Simulation summary

fragmentation of PN into phosphorus and nitrogen atoms in the vapor phase, parent molecule: phosphorus mononitride by ωB97M-V//ωB97X-D3(BJ) (remark: not checked against measurements) -> dissociation energy at 0 K 6.28 eV
the gas-phase dissociation SiFCl2 → SiCl2 + F by r2SCAN-D4//ωB97X-D3(BJ) (remark: not checked against measurements) -> dissociation energy at 0 K 4.89 eV
the gas-phase dissociation WF5(OEt) → WF5 + OEt by PBE0-D3(BJ)//ωB97X-D3(BJ) (remark: not checked against measurements; a structure keeps a stray imaginary mode) -> dissociation energy at 0 K 3.79 eV
BCl₂(O₂CH) → BCl₂ + O₂CH (gas phase) by PBE0-D3(BJ)//ωB97X-D3(BJ) (remark: not checked against measurements) -> dissociation energy at 0 K 5.35 eV
gas-phase dissociation HfCl4(NHMe2) → HfCl4 + HNMe2 by B2GP-PLYP-D3(BJ)//ωB97X-D3(BJ) (remark: not checked against measurements) -> dissociation energy at 0 K 1.21 eV
gas-phase dissociation InCl2(NEtMe) → InCl2 + NEtMe by ωB97M-V//ωB97X-D3(BJ) (remark: not checked against measurements) -> dissociation energy at 0 K 2.37 eV
gas-phase dissociation SiMe(NH2) → Si(NH2) + CH3 by r2SCAN-D4//ωB97X-D3(BJ) (remark: not checked against measurements) -> dissociation energy at 0 K 2.85 eV
Cl atom loss from gaseous BCl₃(PH₃) to form BCl₂(PH₃) by B2GP-PLYP-D3(BJ)//ωB97X-D3(BJ) (remark: not checked against measurements) -> dissociation energy at 0 K 4.41 eV
F atom loss from gaseous WSF₃ to form WSF₂ by B2GP-PLYP-D3(BJ)//ωB97X-D3(BJ) (remark: not checked against measurements) -> dissociation energy at 0 K 4.86 eV
the gas-phase dissociation Mo(iPr)Cl5 → Mo(iPr)Cl4 + Cl by ωB97M-V//ωB97X-D3(BJ) (remark: not checked against measurements) -> dissociation energy at 0 K 1.36 eV
O atom loss from gaseous SO₂Cl to form SOCl by r2SCAN-D4//ωB97X-D3(BJ) (remark: not checked against measurements) -> dissociation energy at 0 K 3.84 eV
gas-phase dissociation NbF4(NHMe) → NbF4 + NHMe by ωB97M-V//ωB97X-D3(BJ) (remark: not checked against measurements) -> dissociation energy at 0 K 3.24 eV